Calculations on Cd3HgZnSe5 (Cc) with PBEsol yield a ΔE<sub>f</sub> of -0.51 eV per atom.

With PBE+U, we obtain for K3FeF6 (Fm-3m) a magnetic moment per atom of 0.50 Bohr magnetons per atom.

With r2SCAN, we obtain for Ge<sub>3</sub>Si<sub>2</sub>C (I-4m2, No. 119) a K<sub>0</sub> of 101 GPa.

With PBEsol, we obtain for SnCdSe2 (P4/mmm) (on the lattice of SnGeSe2) a mean nearest-neighbour (NN) spacing of 2.881 Å and an average nearest-neighbor distance at the 6-coordinate Cd site of 2.882 Å.